First-principles data

Within LDA, CsCdF3 in Pm-3m is found to have a min. optical phonon freq. at Γ (imag. as negative) of 84.43 1/cm.
Within r2SCAN, SiGe in P-6m2 (+1.6% biaxial strain in the (0001) plane, other dimensions held) is found to have a min. optical phonon freq. at Γ (imag. as negative) of 77.81 1/cm.
Within PBE, In2AlGaP3As in Pmm2 (at 2 GPa) is found to have a min. optical phonon freq. at Γ (imag. as negative) of 63.25 1/cm.
Within PET-MAD-S 1.6 (machine-learned potential), InLiO in P4/mmm (+1.6% biaxial strain in the (110) plane) is found to have a min. optical phonon freq. at Γ (imag. as negative) of 139.0 1/cm.
A 2D sheet of Sb2SSeTe (+4.5% biaxial strain in its plane) was studied in MACE-MPA-0 (machine-learned potential), where its min. optical phonon freq. at Γ (imag. as negative) equals -38.99 1/cm.
Within MACE-MPA-0 (machine-learned potential), Mg2PCl in R3m (-2.4% biaxial strain in the (0001) plane) is found to have a min. optical phonon freq. at Γ (imag. as negative) of 38.11 1/cm.
Within PET-OMat-S (machine-learned potential), MnHgSSe in R3m (remark: not the ground state) is found to have a min. optical phonon freq. at Γ (imag. as negative) of 28.54 1/cm.
Within PET-OMat-S (machine-learned potential), NbMo in R-3m is found to have a min. optical phonon freq. at Γ (imag. as negative) of 169.0 1/cm.
Within PBEsol, pyrite-type PtP2 in Pa-3 is found to have a min. optical phonon freq. at Γ (imag. as negative) of 126.1 1/cm, a mean electronic dielectric constant ε_∞ of 18.69, a long-wavelength index of refraction (isotropic average) of 4.323 and a birefringence n_∥ − n_⊥ relative to the optic axis of 0.000.
Within PET-OMat-S (machine-learned potential), Cs4SnS4 in P-43m is found to have a min. optical phonon freq. at Γ (imag. as negative) of 23.92 1/cm.
HfNb2N3 in Immm was studied in SevenNet-0 (machine-learned potential), where its min. optical phonon freq. at Γ (imag. as negative) equals -123.3 1/cm.
Within PET-OMAD-S (machine-learned potential), B6Al2P7As in P3m1 is found to have a min. optical phonon freq. at Γ (imag. as negative) of 55.42 1/cm.
Within PBEsol, TiSiO4 in F-43m is found to have a min. optical phonon freq. at Γ (imag. as negative) of 18.85 1/cm and a mean electronic dielectric constant ε_∞ of 2.597.
wurtzite AlAs (on the lattice of GaAs) was studied in RPBE, where its min. optical phonon freq. at Γ (imag. as negative) equals 76.39 1/cm.
Within PBE, Sc2InGaO6 in P-6m2 is found to have a min. optical phonon freq. at Γ (imag. as negative) of -119.6 1/cm.
ThGa2 in I4_1/amd (-0.8% biaxial strain in the (001) plane) was studied in r2SCAN, where its min. optical phonon freq. at Γ (imag. as negative) equals 56.55 1/cm.